First-principles data

Q: What does DFT-r2SCAN give for ThZn$_4$ [I4/mmm, no. 139]?
A: The n(Th 6d) per atom summed over filled states is 3.8, the mean energy of the filled thorium 6d states measured from the Fermi level is -1.90 eV, the n(Th 5f) per atom summed over filled states is 0.5, the mean energy of the filled thorium 5f states measured from the Fermi level is -1.36 eV, the n(Zn 3d) per atom summed over filled states is 9.9 and the mean energy of the filled zinc 3d states measured from the Fermi level is -7.27 eV.

Q: What does DFT-r2SCAN give for YPt$_4$Cu [F-43m, no. 216]?
A: The perceptual lightness L* is 81, the CIE 1976 a* coordinate is 0.00, the color parameter b* is -4 and the CIE 1976 a,b chroma is 4.

Q: What does r²SCAN+U give for Fe$_{17}$InO$_{24}$ [Imm2, no. 44]?
A: The Bader volume averaged over Fe sites is 8.6 Å^3, the Bader volume averaged over In sites is 13.9 Å^3 and the Bader volume averaged over O sites is 12.4 Å^3.

Task: estimate the r²SCAN + SOC result for CdIn2SiAs4 [I-42m].
Answer: VB split-off energy 0.31 eV, valence-band spin splitting Δ$_v$ 2 meV, spin-splitting coefficient α$_{VB}$ 0.21 eV Å and conduction-electron spin splitting 0.00 meV

Task: estimate the DFT-r2SCAN result for Y$_4$AsPS$_2$ [P2/m, no. 10].
Answer: C44 76.8 GPa, C55 75.7 GPa, C66 61.3 GPa, C15 -24.1 GPa, C25 21.7 GPa and C35 -0.3 GPa

Task: estimate the DFT-r2SCAN result for YSc2PtAu2In3 [Amm2].
Answer: reflectivity (450 nm) 45 %, reflectivity (550 nm) 54 %, reflectivity (633 nm) 53 % and reflectivity (650 nm) 53 %

Q: What does DFT-r2SCAN give for BaPt$_2$Sb$_2$ [P2$_1$/m, no. 11]?
A: The N_5d(E$_F$) of Ba in states/(eV·Ba atom) is 0.46, the N_5d(E$_F$) of Pt in states/(eV·Pt atom) is 0.40, the N_5s(E$_F$) of Sb in states/(eV·Sb atom) is 0.066 and the N_5p(E$_F$) of Sb in states/(eV·Sb atom) is 0.52.

Q: What does r²SCAN+rVV10 give for C18H12O14Yb2 [P-1]?
A: The shear elastic modulus is 13.8 GPa, the elastic modulus (E) is 36.6 GPa, the Poisson's ratio σ is 0.32, the density ρ is 2.75 g/cm³, the incompressibility K is 25.8 GPa and the universal elastic anisotropy index is 4.6.

Q: What does DFT-r2SCAN give for Zr$_2$Zn [I4/mmm, no. 139]?
A: The avg. Im ε$_{inter}$ for λ from 800 to 2500 nm is 29.

Task: estimate the DFT-HSE06 result for CsS2AtO8 [C2/m].
Answer: computed band gap E$_g$ 3.96 eV

Q: What does DFT-r2SCAN give for MgVRu$_2$ [P4/mmm, no. 123]?
A: The real part of the dielectric function at 633 nm is 5.4 and the ε$_2$ at 633 nm is 34.

Q: What does DFT-r2SCAN give for Cu$_2$HgGeTeS$_3$ [Cm, no. 8]?
A: The average Bader charge of Cu is 0.48 e, the average Bader charge of Hg is 0.46 e, the average Bader charge of Ge is 1.09 e, the average Bader charge of Te is -0.21 e and the average Bader charge of S is -0.77 e.